- amorphous SiO2 with 4.1 OH per nm², reaction O-H* + SiPh(OMe)3 → O-SiPh(OMe)2* + MeOH (SiPh(OMe)3 = trimethoxy(phenyl)silane), 1.45 nm² cell: optB88-vdW//r²SCAN+rVV10 (remark: r2SCAN+rVV10 missed its lab check on barriers; one patch of a glass that a learned potential made; the slab has a lower form) Ea from the adsorbed state 1.36 eV, apparent barrier (transition state vs. separated reactants) -0.40 eV
- otherwise H-covered Si(111), reaction Cl* + H* → HCl(g) (recombinative desorption) at two neighbouring top atoms (Si-Cl and Si-H), 1.15 nm² cell: RPBE//r²SCAN+rVV10 (remark: r2SCAN+rVV10 missed its lab check on barriers; the saddle may be that of another motion) activation energy Ea 2.90 eV, reverse barrier height with respect to the products in their adsorbed state 0.02 eV, Ea,overall incl. desorption (largest energy increase from any state to a later one) 2.90 eV